a-InGaZnO (In:Ga:Zn = 1:1:2), Zn atom (bonded to 4 O; 3.53 Å from the defect) at an O vacancy (charge +2; the missing O was bonded to 2 In and 1 Ga; nearest metals In at 2.3 Å, In at 2.3 Å, Ga at 3.2 Å, Ga at 3.3 Å and Ga at 3.3 Å) | r2SCAN meta-GGA (remark: such values missed their lab check; a learned potential made the glass; includes a lasting rearrangement of the glass) | ⁶⁷Zn quadrupolar coupling constant C_Q 27.5 MHz | electric-field-gradient (EFG) asymmetry η 0.47
amorphous Ga-Zn oxide (Ga:Zn = 2:1), Zn atom (bonded to 4 O; 3.34 Å from the defect) at an O vacancy (charge 0; the missing O was bonded to 2 Ga and 1 Zn; nearest metals Ga at 1.4 Å, Zn at 1.7 Å, Ga at 1.8 Å, Zn at 3.3 Å and Ga at 3.5 Å) | LAK on r2SCAN geometries (remark: such values missed their lab check; a learned potential made the glass) | ⁶⁷Zn quadrupolar coupling constant C_Q 24.6 MHz
amorphous ternary oxide containing indium and zinc in a mole ratio of 2 to 1, Zn atom (bonded to 3 O and 1 H; to 4 O without the defect; 1.72 Å from the defect) at an O vacancy holding one H (charge +1; as H on metal; the missing O was bonded to 2 In and 2 Zn; nearest metals Zn at 1.8 Å, Zn at 2.0 Å, In at 2.1 Å, In at 3.0 Å and In at 3.7 Å) | HSE06 on r2SCAN geometries (remark: such values missed their lab check; a learned potential made the glass; includes a lasting rearrangement of the glass) | ⁶⁷Zn quadrupolar coupling constant C_Q 20.8 MHz
amorphous ternary oxide containing indium and zinc in a mole ratio of 1 to 2, Zn atom (bonded to 4 O; 3.43 Å from the defect) at interstitial H (charge -1; as H on metal; nearest metals Zn at 1.9 Å, In at 1.9 Å, Zn at 1.9 Å, Zn at 3.2 Å and Zn at 3.2 Å) | LAK on r2SCAN geometries (remark: such values missed their lab check; a learned potential made the glass; usually not the lowest form at this charge; includes a lasting rearrangement of the glass; the sign means little, as η is near 1) | ⁶⁷Zn quadrupolar coupling constant C_Q -10.6 MHz
amorphous ternary oxide containing indium and zinc in a mole ratio of 1 to 3, Zn atom (bonded to 4 O; 2.46 Å from the defect) at interstitial H (charge +1; as a hydroxyl; nearest metals Zn at 2.3 Å, Zn at 2.5 Å, Zn at 2.5 Å, Zn at 2.5 Å and In at 2.6 Å) | HSE06 on r2SCAN geometries (remark: such values missed their lab check; a learned potential made the glass) | ⁶⁷Zn quadrupolar coupling constant C_Q 51.5 MHz
amorphous Ga-Zn oxide (Ga:Zn = 5:1), Zn atom (neighbours O at 1.99, 1.99, 2.01 and 2.48 Å; H at 1.71 Å; nearest metal Ga at 2.82 Å; 1.71 Å from the defect) at interstitial H (charge -1; as H on metal; nearest metals Zn at 1.7 Å, Ga at 1.7 Å, Zn at 2.5 Å, Ga at 2.9 Å and Ga at 3.1 Å) | LAK on r2SCAN geometries (remark: such values missed their lab check; a learned potential made the glass; usually not the lowest form at this charge) | ⁶⁷Zn quadrupolar coupling constant C_Q 19.6 MHz | electric-field-gradient (EFG) asymmetry η 0.53
a-InGaZnO (In:Ga:Zn = 2:3:1), Zn atom (bonded to 4 O at 1.90 to 2.19 Å), defect-free, melt-quenched sample 6 | r2SCAN meta-GGA (remark: such values missed their lab check; a learned potential made the glass) | ⁶⁷Zn quadrupolar coupling constant C_Q 29.6 MHz | electric-field-gradient (EFG) asymmetry η 0.82
amorphous In-Zn oxide (In:Zn = 1:5), Zn atom (bonded to 6 O; to 5 O without the defect; 2.76 Å from the defect) at interstitial H (charge -1; as a hydroxyl; nearest metals Zn at 2.4 Å, Zn at 2.5 Å, Zn at 2.7 Å, Zn at 2.8 Å and Zn at 2.8 Å) | LAK on r2SCAN geometries (remark: such values missed their lab check; a learned potential made the glass; it may ionize in a larger cell; metals trap two of the electrons, and in HSE06 such forms are almost never as stable as charge +1) | ⁶⁷Zn quadrupolar coupling constant C_Q -7.0 MHz
amorphous Ga-Zn oxide (Ga:Zn = 1:5), Zn atom (bonded to 4 O; 2.38 Å from the defect) at interstitial H (charge +1; as a hydroxyl; nearest metals Zn at 2.3 Å, Zn at 2.4 Å, Zn at 2.4 Å, Ga at 2.6 Å and Zn at 3.1 Å) | HSE06 on r2SCAN geometries (remark: such values missed their lab check; a learned potential made the glass; includes a lasting rearrangement of the glass) | ⁶⁷Zn quadrupolar coupling constant C_Q 10.3 MHz
a-InGaZnO (In:Ga:Zn = 1:3:6), Zn atom (bonded to 3 O; to 4 O without the defect; 1.78 Å from the defect) at an O vacancy (charge 0; the missing O was bonded to 1 Ga and 3 Zn; nearest metals Ga at 1.6 Å, Zn at 1.7 Å, Zn at 1.8 Å, Zn at 2.7 Å and Zn at 3.0 Å) | LAK on r2SCAN geometries (remark: such values missed their lab check; a learned potential made the glass) | ⁶⁷Zn quadrupolar coupling constant C_Q -20.3 MHz
a-InGaZnO (In:Ga:Zn = 1:4:1), Zn atom (bonded to 4 O; 2.70 Å from the defect) at interstitial H (charge -1; as a hydroxyl; nearest metals Ga at 2.5 Å, Zn at 2.7 Å, In at 2.7 Å, Ga at 3.0 Å and In at 3.0 Å) | LAK on r2SCAN geometries (remark: such values missed their lab check; a learned potential made the glass; it may ionize in a larger cell; metals trap two of the electrons, and in HSE06 such forms are almost never as stable as charge +1; includes a lasting rearrangement of the glass) | ⁶⁷Zn quadrupolar coupling constant C_Q 35.0 MHz
a-InGaZnO (In:Ga:Zn = 2:1:3), Zn atom (bonded to 4 O at 1.91 to 2.03 Å), defect-free, melt-quenched sample 4 | HSE06 on r2SCAN geometries (remark: such values missed their lab check; a learned potential made the glass) | ⁶⁷Zn quadrupolar coupling constant C_Q 20.1 MHz
amorphous In-Zn oxide (In:Zn = 5:1), Zn atom (neighbours O at 1.92, 1.96 and 1.99 Å; H at 1.77 Å; nearest metal Zn at 2.80 Å; 1.77 Å from the defect) at an O vacancy holding one H (charge +1; as H on metal; the missing O was bonded to 1 In and 2 Zn; nearest metals Zn at 1.8 Å, Zn at 1.9 Å, In at 2.0 Å, In at 3.2 Å and In at 3.7 Å) | r2SCAN meta-GGA (remark: such values missed their lab check; a learned potential made the glass) | ⁶⁷Zn quadrupolar coupling constant C_Q -20.0 MHz | electric-field-gradient (EFG) asymmetry η 0.75
amorphous ternary oxide containing gallium and zinc in a mole ratio of 1 to 1, Zn atom (bonded to 3 O; to 4 O without the defect; 2.44 Å from the defect) at an O vacancy (charge 0; the missing O was bonded to 2 Ga and 2 Zn; nearest metals Ga at 1.2 Å, Ga at 1.6 Å, Zn at 2.4 Å, Zn at 2.4 Å and Zn at 3.4 Å) | LAK on r2SCAN geometries (remark: such values missed their lab check; a learned potential made the glass) | ⁶⁷Zn quadrupolar coupling constant C_Q 51.9 MHz
amorphous Ga-Zn oxide (Ga:Zn = 1:2), Zn atom (bonded to 4 O; 2.53 Å from the defect) at interstitial H (charge +1; as a hydroxyl; nearest metals Zn at 2.3 Å, Zn at 2.4 Å, Ga at 2.5 Å, Zn at 2.5 Å and Zn at 2.5 Å) | HSE06 on r2SCAN geometries (remark: such values missed their lab check; a learned potential made the glass) | ⁶⁷Zn quadrupolar coupling constant C_Q 24.1 MHz
a-InGaZnO (In:Ga:Zn = 1:1:4), Zn atom (neighbours O at 1.94, 2.03 and 2.04 Å; H at 1.69 Å; nearest metal Zn at 2.67 Å; 1.69 Å from the defect) at an O vacancy holding one H (charge +1; as H on metal; the missing O was bonded to 1 In and 3 Zn; nearest metals Zn at 1.8 Å, Zn at 1.8 Å, Zn at 2.0 Å, In at 2.4 Å and Ga at 3.6 Å) | LAK on r2SCAN geometries (remark: such values missed their lab check; a learned potential made the glass) | ⁶⁷Zn quadrupolar coupling constant C_Q -16.2 MHz | electric-field-gradient (EFG) asymmetry η 0.38
a-InGaZnO (In:Ga:Zn = 1:3:2), Zn atom (bonded to 4 O; 3.07 Å from the defect) at an O vacancy (charge +2; the missing O was bonded to 1 In, 2 Ga and 1 Zn; nearest metals In at 2.1 Å, Zn at 2.3 Å, Ga at 2.4 Å, Ga at 2.4 Å and In at 2.8 Å) | LAK on r2SCAN geometries (remark: such values missed their lab check; a learned potential made the glass) | ⁶⁷Zn quadrupolar coupling constant C_Q 19.5 MHz